## short-circuited Mo(110)/Hf<sub>0.5</sub>Zr<sub>0.5</sub>O<sub>2</sub>(001)/Mo(110) capacitor with a polar Pca2_1 film, 8 cation monolayers of ordered alloy, misfit taken up by straining the bcc Mo, abrupt interfaces, no domain walls, 1/2 ML of F added at the top interface (ML = one per outermost cation), upward polarization referred to cubic fluorite
RPBE on r2SCAN+rVV10 geometries results
remark: not checked against measurements
out-of-plane electric field E<sub>film</sub> (negative if opposed to the polarization P): 1.5 MV/cm

## short-circuited W(110)/Hf<sub>0.5</sub>Zr<sub>0.5</sub>O<sub>2</sub>(001)/W(110) capacitor with a polar Pca2_1 film, 8 cation planes thick, ordered alloy, bcc W strained to fit the film, abrupt single-domain model, polarization counted from cubic fluorite, with W in place of all the outermost cations and 1 O added for each outermost cation at its top interface, polarized toward the top interface
PBEsol on r2SCAN+rVV10 geometries results
remark: not checked against measurements
out-of-plane electric field E<sub>film</sub> (negative if opposed to the polarization P): 0.0 MV/cm

## shorted capacitor of wurtzite Al0.67Sc0.33N (0001) on Al(111) and under Ru(0001), 8 cation planes thick, ordered alloy with zigzag chains of the rarer cation, fcc Al and hcp Ru strained to fit the film, abrupt single-domain model, polarized away from the top interface
TASK on r2SCAN+rVV10 geometries results
remark: not checked against measurements
out-of-plane electric field E<sub>film</sub> (negative if opposed to the polarization P): -1.7 MV/cm

## shorted metal/ferroelectric/metal capacitor with a tetragonal PbTiO<sub>3</sub> (001) film (space group P4mm) between a SrO-ended SrRuO<sub>3</sub>(001) bottom contact and an Ag(001) top contact, film 17 cation planes thick, TiO<sub>2</sub>-terminated, cubic perovskite SrRuO<sub>3</sub> and fcc Ag both strained to fit the film, abrupt interfaces and a single domain, polarized downward
r2SCAN+rVV10 results
remark: not checked against measurements; the top electrode is strained by up to 5.0%; sensitive to the k-mesh; carriers spilled into the film in r2SCAN+rVV10, so barriers and fields reflect a pinned band edge, not the interface
out-of-plane electric field E<sub>film</sub> (negative if opposed to the polarization P): -3.9 MV/cm

## a shorted capacitor of tetragonal (P4mm) PbZr0.5Ti0.5O3 (001) between Co-ended CoAl(001) electrodes, 16 cation planes thick, ending in (Zr,Ti)O2 below and PbO above, ordered alloy, CsCl-type CoAl strained to fit the film, abrupt single-domain model, polarized away from the top interface
PBEsol on r2SCAN+rVV10 geometries results
remark: not checked against measurements; sensitive to spin; a band edge is near the Fermi level in r2SCAN+rVV10, so carriers may spill into the film
out-of-plane electric field E<sub>film</sub> (negative if opposed to the polarization P): -3.9 MV/cm

## (0001)-oriented wurtzite-type AlN between Ru(0001) electrodes at zero bias, 8 cation planes thick, hcp Ru strained to fit the film, abrupt single-domain model, with 1/3 N removed for each outermost cation at its top interface, polarized away from the top interface
RPBE on r2SCAN+rVV10 geometries results
remark: not checked against measurements
out-of-plane electric field E<sub>film</sub> (negative if opposed to the polarization P): 4.3 MV/cm

## a shorted capacitor of wurtzite Al0.67Sc0.33N (0001) between Pt(111) electrodes, 8 cation planes thick, ordered alloy with zigzag chains of the rarer cation, fcc Pt strained to fit the film, abrupt single-domain model, with Al in place of the metal of the electrode's first plane at its top interface, polarized away from the top interface
LDA on r2SCAN+rVV10 geometries results
remark: not checked against measurements; an electrode reconstructed
out-of-plane electric field E<sub>film</sub> (negative if opposed to the polarization P): 0.3 MV/cm

## short-circuited Ru(0001)/HfO<sub>2</sub>(111)/Ru(0001) capacitor with a polar Pca2_1 film, 6 cation planes thick, hcp Ru strained to fit the film, abrupt single-domain model, polarization counted from cubic fluorite, with 1/2 H added for each outermost cation at its top interface, polarized toward the top interface
LDA on r2SCAN+rVV10 geometries results
remark: not checked against measurements
out-of-plane electric field E<sub>film</sub> (negative if opposed to the polarization P): 0.7 MV/cm

## a shorted capacitor of polar (Pca21) ZrO2 (111) between Ru(0001) electrodes, 6 cation planes thick, hcp Ru strained to fit the film, abrupt single-domain model, polarization counted from cubic fluorite, with 1 O removed for each outermost cation at its top interface, polarized away from the top interface
TASK on r2SCAN+rVV10 geometries results
remark: not checked against measurements
out-of-plane electric field E<sub>film</sub> (negative if opposed to the polarization P): 3.1 MV/cm

## wurtzite Al<sub>0.67</sub>Sc<sub>0.33</sub>N(0001) film sandwiched between Ti-terminated TiN(111) electrodes under short-circuit conditions, 8 cation planes thick, zigzag ordering of the rarer cation, rock-salt TiN electrode strained to the film, abrupt single-domain, Pt substituted for all metal of the first electrode plane at the top interface, P oriented toward the top interface
LDA on r2SCAN+rVV10 geometries results
remark: not checked against measurements; the electrode is strained by up to 5.6%; an electrode reconstructed
out-of-plane electric field E<sub>film</sub> (negative if opposed to the polarization P): 8.3 MV/cm

## a shorted capacitor of polar (Pca21) ZrO2 (111) between V(111) electrodes, 6 cation planes thick, bcc V strained to fit the film, abrupt single-domain model, polarization counted from cubic fluorite
PBEsol on r2SCAN+rVV10 geometries results
remark: not checked against measurements; an electrode reconstructed
out-of-plane electric field E<sub>film</sub> (negative if opposed to the polarization P): 0.9 MV/cm

## short-circuited Mo(110)/ZrO<sub>2</sub>(001)/Mo(110) capacitor with a polar Pca2_1 film, 8 cation planes thick, bcc Mo strained to fit the film, abrupt single-domain model, polarization counted from cubic fluorite, with 1/2 O removed and 1/2 F added for each outermost cation at its top interface, polarized away from the top interface
TASK on r2SCAN+rVV10 geometries results
remark: not checked against measurements
out-of-plane electric field E<sub>film</sub> (negative if opposed to the polarization P): 0.4 MV/cm

## a shorted capacitor of tetragonal (P4mm) PbTiO3 (001) between Au(001) electrodes, 17 cation planes thick, ending in PbO, fcc Au strained to fit the film, abrupt single-domain model
r2SCAN+rVV10 results
remark: not checked against measurements; the electrode is strained by up to 5.7%
out-of-plane electric field E<sub>film</sub> (negative if opposed to the polarization P): -3.4 MV/cm

## short-circuited Mo(110)/wurtzite Al<sub>0.67</sub>Sc<sub>0.33</sub>N(0001)/Mo(110) capacitor, 8 cation planes thick, ordered alloy with zigzag chains of the rarer cation, bcc Mo strained to fit the film, abrupt single-domain model, with Ta in place of the metal of the electrode's first plane at its top interface, polarized away from the top interface
LDA on r2SCAN+rVV10 geometries results
remark: not checked against measurements
out-of-plane electric field E<sub>film</sub> (negative if opposed to the polarization P): 3.6 MV/cm

## shorted metal/ferroelectric/metal capacitor with a tetragonal BaTiO<sub>3</sub> (001) film (space group P4mm) between a SrO-ended SrRuO<sub>3</sub>(001) bottom contact and an Al(001) top contact, film of 17 cation planes, TiO<sub>2</sub>-terminated on both sides, cubic SrRuO<sub>3</sub> perovskite and fcc aluminum adopting the film's in-plane lattice, abrupt single-domain model, polarized away from the top interface by spontaneous reversal from the opposite polarity
RPBE on r2SCAN+rVV10 geometries results
remark: not checked against measurements; an electrode reconstructed; carriers spilled into the film in r2SCAN+rVV10, so barriers and fields reflect a pinned band edge, not the interface
out-of-plane electric field E<sub>film</sub> (negative if opposed to the polarization P): 1.1 MV/cm

## wurtzite Al<sub>0.86</sub>Sc<sub>0.14</sub>N(0001) film sandwiched between N-terminated VN(111) electrodes under short-circuit conditions, thickness = 8 cation planes, lower-concentration cation in ordered zigzag chains, misfit strain applied to the rock-salt VN electrodes, abrupt interfaces and a single domain assumed
LDA on r2SCAN+rVV10 geometries results
remark: not checked against measurements; an electrode reconstructed
out-of-plane electric field E<sub>film</sub> (negative if opposed to the polarization P): 0.8 MV/cm

## short-circuited metal-ferroelectric-metal capacitor of P4mm KNbO<sub>3</sub>(001) with NbO<sub>2</sub>-terminated SrNbO<sub>3</sub>(001) as the metal, 17 cation planes thick, ending in KO, cubic perovskite SrNbO3 strained to fit the film, started as one domain, polarity named as it started
r2SCAN+rVV10 results
remark: not checked against measurements; the film split into two opposed domains, so its polarization and field are only means; sensitive to the k-mesh; carriers spilled into the film in r2SCAN+rVV10, so barriers and fields reflect a pinned band edge, not the interface; rough, as the potential in the film isn't linear
out-of-plane electric field E<sub>film</sub> (negative if opposed to the polarization P): 0.0 MV/cm

## short-circuited W(110)/wurtzite Al<sub>0.67</sub>Sc<sub>0.33</sub>N(0001)/W(110) capacitor, 8 cation planes thick, ordered alloy with zigzag chains of the rarer cation, bcc W strained to fit the film, abrupt single-domain model, with 1/3 N removed for each outermost cation at its top interface, polarized toward the top interface
LDA on r2SCAN+rVV10 geometries results
remark: not checked against measurements
out-of-plane electric field E<sub>film</sub> (negative if opposed to the polarization P): 0.7 MV/cm

## MFM capacitor of tetragonal (P4mm) PbTiO<sub>3</sub> (001) with its Ni-terminated NiAl(001) top and bottom electrodes shorted, thickness 16 cation planes, TiO<sub>2</sub> at the lower interface and PbO at the upper, CsCl-type NiAl electrodes at the film's in-plane lattice constant, abrupt interfaces, one domain, P↑ pointing at the top interface
PBEsol on r2SCAN+rVV10 geometries results
remark: not checked against measurements
out-of-plane electric field E<sub>film</sub> (negative if opposed to the polarization P): -1.7 MV/cm

## short-circuited RuO<sub>2</sub>(100)/Hf<sub>0.5</sub>Zr<sub>0.5</sub>O<sub>2</sub>(001)/RuO<sub>2</sub>(100) capacitor with O-terminated electrodes and monoclinic P21/c Hf<sub>0.5</sub>Zr<sub>0.5</sub>O<sub>2</sub>, 8 cation planes thick, ordered alloy, clamped to the polar phase's lattice, twofold axis a along the polar phase's long axis, rutile RuO2 strained to fit the film, abrupt single-domain model
PBEsol on r2SCAN+rVV10 geometries results
remark: not checked against measurements
magnitude of the film's internal electric field along the surface normal: 0.0 MV/cm

## metal-ferroelectric-metal stack of (001)-oriented Pca2_1 Hf<sub>0.5</sub>Zr<sub>0.5</sub>O<sub>2</sub> and Si-terminated CoSi<sub>2</sub>(001) at zero bias, 8 cation planes thick, ordered alloy, fluorite-type CoSi2 strained to fit the film, abrupt single-domain model, polarization counted from cubic fluorite, with 1/2 O removed and 1/2 F added for each outermost cation at its top interface, polarized away from the top interface
r2SCAN+rVV10 results
remark: not checked against measurements; the electrode is strained by up to 5.1%
out-of-plane electric field E<sub>film</sub> (negative if opposed to the polarization P): 1.8 MV/cm

## a shorted capacitor of tetragonal (P4mm) PbTiO3 (001) between Al(001) electrodes, 16 cation planes thick, ending in TiO2 below and PbO above, fcc Al strained to fit the film, abrupt single-domain model, polarized away from the top interface
LDA on r2SCAN+rVV10 geometries results
remark: not checked against measurements; an electrode reconstructed; sensitive to the k-mesh; carriers spilled into the film in r2SCAN+rVV10, so barriers and fields reflect a pinned band edge, not the interface
out-of-plane electric field E<sub>film</sub> (negative if opposed to the polarization P): -2.3 MV/cm

## ferroelectric Pca2_1 Hf<sub>0.5</sub>Zr<sub>0.5</sub>O<sub>2</sub>(001) film sandwiched between Ti-terminated TiN(111) electrodes under short-circuit conditions, 8-cation-plane film, ordered alloy, TiN (rock salt) strained in-plane to the film, abrupt interfaces, single domain, P referenced to cubic fluorite, Ru replacing the metal in the electrode's interfacial plane at the top interface, P pointing toward the top interface
r2SCAN+rVV10 results
remark: not checked against measurements
out-of-plane electric field E<sub>film</sub> (negative if opposed to the polarization P): 8.8 MV/cm

## short-circuited Au(001)/PbZr<sub>0.5</sub>Ti<sub>0.5</sub>O<sub>3</sub>(001)/Au(001) capacitor with a tetragonal P4mm film, 17-cation-plane film ending in (Zr,Ti)O<sub>2</sub>, chemically ordered alloy, fcc Au lattice-matched to the film, atomically abrupt single-domain model
PBEsol on r2SCAN+rVV10 geometries results
remark: not checked against measurements; sensitive to the k-mesh
out-of-plane electric field E<sub>film</sub> (negative if opposed to the polarization P): -3.4 MV/cm

## short-circuited Ir(001)/PbZr<sub>0.5</sub>Ti<sub>0.5</sub>O<sub>3</sub>(001)/Ir(001) capacitor with a tetragonal P4mm film, 17-cation-plane film ending in (Zr,Ti)O<sub>2</sub>, chemically ordered alloy, fcc Ir lattice-matched to the film, atomically abrupt single-domain model
r2SCAN+rVV10 results
remark: not checked against measurements; carriers spilled into the film in r2SCAN+rVV10, so barriers and fields reflect a pinned band edge, not the interface
out-of-plane electric field E<sub>film</sub> (negative if opposed to the polarization P): -3.7 MV/cm

## short-circuited Al(111)/wurtzite Al<sub>0.86</sub>Sc<sub>0.14</sub>N(0001)/Al(111) capacitor, single-domain ordered-alloy slab with 8 cation planes, minority cations forming zigzag chains, fcc aluminum strained to fit the slab, atomically abrupt interfaces
TASK on r2SCAN+rVV10 geometries results
remark: not checked against measurements; an electrode reconstructed
out-of-plane electric field E<sub>film</sub> (negative if opposed to the polarization P): 1.7 MV/cm

## a shorted capacitor of polar (Pca21) Hf0.5Zr0.5O2 (111) between Rh(111) electrodes, 6 cation planes thick, ordered alloy, fcc Rh strained to fit the film, abrupt single-domain model, polarization counted from cubic fluorite, with 1 O added for each outermost cation at its top interface, polarized away from the top interface
PBEsol on r2SCAN+rVV10 geometries results
remark: not checked against measurements
out-of-plane electric field E<sub>film</sub> (negative if opposed to the polarization P): -3.6 MV/cm

## short-circuited Pt(001)/BaTiO<sub>3</sub>(001)/Pt(001) capacitor with a tetragonal P4mm film, 25 cation planes, BaO termination, fcc Pt electrodes adopting the film's in-plane lattice, abrupt single-domain model
TASK on r2SCAN+rVV10 geometries results
remark: not checked against measurements
out-of-plane electric field E<sub>film</sub> (negative if opposed to the polarization P): 1.1 MV/cm

## short-circuited Nb(110)/ZrO<sub>2</sub>(001)/Nb(110) capacitor with a polar Pca2_1 film, film thickness 8 cation planes, BCC Nb electrodes strained to the film, sharp interfaces, single domain, cubic fluorite reference for P
r2SCAN+rVV10 results
remark: not checked against measurements
out-of-plane electric field E<sub>film</sub> (negative if opposed to the polarization P): -1.3 MV/cm

## a shorted capacitor of tetragonal (P4mm) PbTiO3 (001) between VN(001) electrodes, 16 cation planes thick, ending in TiO2 below and PbO above, rock-salt VN strained to fit the film, abrupt single-domain model, polarized toward the top interface
LDA on r2SCAN+rVV10 geometries results
remark: not checked against measurements; the electrode is strained by up to 5.3%; sensitive to spin; carriers spilled into the film in r2SCAN+rVV10, so barriers and fields reflect a pinned band edge, not the interface
out-of-plane electric field E<sub>film</sub> (negative if opposed to the polarization P): -0.5 MV/cm

## RuAl(110)/Pca2_1-Hf<sub>0.5</sub>Zr<sub>0.5</sub>O<sub>2</sub>(001)/RuAl(110) heterostructure under short-circuit boundary conditions, 8 cation monolayers, ordered alloy, CsCl-type RuAl adapted to the film's in-plane lattice, sharp single-domain model, polarization taken relative to cubic fluorite, top interface with 1/2 additional H per outermost cation, polarization pointing from the top interface toward the bottom
RPBE on r2SCAN+rVV10 geometries results
remark: not checked against measurements
out-of-plane electric field E<sub>film</sub> (negative if opposed to the polarization P): 1.2 MV/cm

## shorted capacitor of tetragonal (P42/nmc) ZrO2 (100) between RuAl(110) electrodes, 8 cation planes thick, clamped to the polar phase's lattice, pseudocubic indices, fourfold axis in the plane along the polar phase's long axis, CsCl-type RuAl strained to fit the film, abrupt single-domain model
PBEsol on r2SCAN+rVV10 geometries results
remark: not checked against measurements
magnitude of the film's internal electric field along the surface normal: 0.1 MV/cm